First-principles data

Task: estimate the diffusion Monte Carlo on cohesion (with LDA's fixed nodes) result for Al(AsF6)F2 (space group C2/m).
Answer: DMC atomization energy per atom 4.20 eV/atom

Experimentally, SiO2 (P3221) has a cohesive energy of 6.3861 eV per atom (α-quartz, 0 K).
Q: What does diffusion Monte Carlo on cohesion (with LDA's fixed nodes) give for α-quartz SiO2 (space group P3221)?
A: The DMC atomization energy per atom is 6.52 eV/atom.

Task: estimate the diffusion Monte Carlo on cohesion (with LDA's fixed nodes) result for AuGeP (space group Cc).
Answer: DMC atomization energy per atom 3.59 eV/atom

Measurements on MgAl2O4 (Fd-3m) find a cohesive energy of 6.101 eV per atom.
Q: What does diffusion Monte Carlo on cohesion (with LDA's fixed nodes) give for calcium ferrite-type MgAl2O4 (space group Pnma)?
A: The DMC atomization energy per atom is 6.00 eV/atom.

Task: estimate the diffusion Monte Carlo on cohesion (with LDA's fixed nodes) result for Be4Al4C5 (space group P-3m1).
Answer: DMC atomization energy per atom 5.26 eV/atom

Q: What does diffusion Monte Carlo on cohesion (with LDA's fixed nodes) give for Rb3Sb2I6Br3 (space group P-3m1)?
A: The DMC atomization energy per atom is 2.46 eV/atom.

Q: What does diffusion Monte Carlo on cohesion (with LDA's fixed nodes) give for Ca6ZrSi4 (space group P-43m)?
A: The DMC atomization energy per atom is 3.48 eV/atom.

Q: What does diffusion Monte Carlo on cohesion (with LDA's fixed nodes) give for low-cristobalite AlPO4?
A: The DMC atomization energy per atom is 5.92 eV/atom.

Task: estimate the diffusion Monte Carlo on cohesion (with LDA's fixed nodes) result for Cs9(CN)2I7 (space group Immm).
Answer: DMC atomization energy per atom 3.50 eV/atom

Q: What does diffusion Monte Carlo on cohesion (with LDA's fixed nodes) give for CsSb (space group P212121)?
A: The DMC atomization energy per atom is 2.27 eV/atom.

Task: estimate the diffusion Monte Carlo on cohesion (with LDA's fixed nodes) result for Si3BC3S (space group P-3m1).
Answer: DMC atomization energy per atom 6.10 eV/atom

Q: What does diffusion Monte Carlo on cohesion (with LDA's fixed nodes) give for Cs2C2 (space group P-62m)?
A: The DMC atomization energy per atom is 4.02 eV/atom.

Task: estimate the diffusion Monte Carlo on cohesion (with LDA's fixed nodes) result for B3AsO6 (space group R3).
Answer: DMC atomization energy per atom 6.02 eV/atom

Q: What does diffusion Monte Carlo on cohesion (with LDA's fixed nodes) give for CsCN (space group R3m)?
A: The DMC atomization energy per atom is 4.83 eV/atom.

Q: What does diffusion Monte Carlo on cohesion (with LDA's fixed nodes) give for CaCd2Cl6 (space group P-31m)?
A: The DMC atomization energy per atom is 3.07 eV/atom.

Task: estimate the diffusion Monte Carlo on cohesion (with LDA's fixed nodes) result for SrBC2 (space group Pnma).
Answer: DMC atomization energy per atom 5.98 eV/atom

Q: What does diffusion Monte Carlo on cohesion (with LDA's fixed nodes) give for Mg3SeO6 (space group R-3)?
A: The DMC atomization energy per atom is 4.51 eV/atom.

Task: estimate the diffusion Monte Carlo on cohesion (with LDA's fixed nodes) result for Mg3Te2Se (space group Cc).
Answer: DMC atomization energy per atom 3.27 eV/atom

Q: What does diffusion Monte Carlo on cohesion (with LDA's fixed nodes) give for Sb(SO4)F3 (space group P212121)?
A: The DMC atomization energy per atom is 3.92 eV/atom.

Q: What does diffusion Monte Carlo on cohesion (with LDA's fixed nodes) give for CaBe4CN2 (space group P-3m1)?
A: The DMC atomization energy per atom is 4.72 eV/atom.

Task: estimate the diffusion Monte Carlo on cohesion (with LDA's fixed nodes) result for AlSiTe3 (space group P-31m).
Answer: DMC atomization energy per atom 3.46 eV/atom

Q: What does diffusion Monte Carlo on cohesion (with LDA's fixed nodes) give for NaAlTe2 (space group I-42d)?
A: The DMC atomization energy per atom is 3.24 eV/atom.

Q: What does diffusion Monte Carlo on cohesion (with LDA's fixed nodes) give for MoBe4C3 (space group P63/mmc)?
A: The DMC atomization energy per atom is 5.52 eV/atom.

Task: estimate the diffusion Monte Carlo on cohesion (with LDA's fixed nodes) result for Br3F5 (space group Cm).
Answer: DMC atomization energy per atom 1.65 eV/atom